one Li atom on free-standing monolayer h-BN with a single B vacancy whose 3 rim atoms are replaced by O by HSE06+rVV10 on r2SCAN+rVV10 geometries (remark: the same calculation in r2SCAN+rVV10 missed its lab check) => binding energy (at its deepest site, against the free atom, positive if bound) 1.07 eV, energy relative to the free atom (at the transition state for passing through) -0.25 eV, energy relative to an adatom on the pristine sheet (at its deepest site) -0.94 eV, energy relative to an adatom on the pristine sheet (at the transition state for passing through) -0.11 eV
CuAl<sub>2</sub> (space group I4/mcm), H bound to the Al vacancy, H next to 2 Al by r2SCAN => shortest H-Al distance 1.71 Å, distance of H from the nearest ideal Al site (an occupied one) 1.57 Å, distance of H from the nearest vacated Al site 2.0 Å
N impurity at the Σ9 (221)[1-10] symmetric tilt grain boundary in face-centered cubic Ir, one solute atom per 0.89 nm² by RPBE (remark: the same calculation in r2SCAN missed its lab check) => segregation energy from an interstitial site in bulk Ir (negative if bound) (most stable site) -1.08 eV
one added water molecule (whole or as two hydroxyls) in amorphous In-Zn oxide (In:Zn = 1:1), at a site beside a void where it rests at charge 0 as two hydroxyls, with O bonded to In at 2.12 Å, Zn at 2.16 Å, Zn at 2.29 Å, and O bonded to Zn at 2.04 Å, In at 2.29 Å, In at 2.33 Å by HSE06 (remark: a learned potential made the glass; not checked against measurements, and a related check on crystals missed; one site in one model; includes a lasting rearrangement of the glass) => energy as two hydroxyls less that as the whole molecule -0.53 eV